Calculated properties

K3AuO in Pm-3m / HSE06@PBE / calculated smallest direct gap 1.925 eV
L12 YPt3 in Pm-3m / GGA-PBEsol / density 16.69 g/cm³ / mean distance to the nearest neighbour 2.873 Å / lattice constant a 4.063 Å / mean distance from the Y site to its 12 nearest neighbours 2.873 Å; vs experimental value: a = 4.075 Å (ordered Cu3Au type)
NbCuRhAl in P4mm / PBEsol+SOC / density of states within about 0.2 eV of the Fermi level 0.640 states/eV per atom / mean Fermi velocity 3.962 10⁵ m/s
cubic InP in F-43m, (111) in-plane biaxial strain of -0.75% / HSE06@PBE / calculated smallest direct gap 1.357 eV; vs experimental value: unstrained InP (zincblende, F-43m): band gap 1.29 eV (300 K)